the reactant complex of the gas-phase ligand exchange Pt(MeCp)(CH3)3 + AlH(CH3)2 → PtH(MeCp)(CH3)2 + Al(CH3)3, singlet by r2SCAN-D4//ωB97X-D3(BJ) (remark: not checked against measurements) => enthalpy relative to the separated reactants at 298 K -83.5 kJ mol⁻¹
product complex of the gas-phase abstraction Ni(tmeda)Cl2 + OH → Ni(CH3N(CH3)CH2CHN(CH3)CH3)Cl2 + H2O, doublet; tmeda: tetramethylethylenediamine by PBE0-D3(BJ)//ωB97X-D3(BJ) (ωB97X-V for some structures) (remark: not checked against measurements; spin-contaminated) => enthalpy relative to the separated reactants at 298 K -171.3 kJ mol⁻¹
reactant complex of the gas-phase oxidative addition Ir(hfac)(CO) + NH3 → IrH(hfac)(NH2)(CO), singlet; hfac: hexafluoroacetylacetonate by PBE0-D3(BJ)//ωB97X-D3(BJ) (remark: not checked against measurements) => enthalpy relative to the separated reactants at 298 K -222.2 kJ mol⁻¹
entrance-channel complex of the protolysis ScCl₃(g) + CH₃CH(CH₃)OH(g) → Sc(CH₃CH(CH₃)O)Cl₂(g) + HCl(g), singlet by PBE0-D3(BJ)//ωB97X-D3(BJ) (remark: not checked against measurements) => enthalpy relative to the separated reactants at 298 K -148.8 kJ mol⁻¹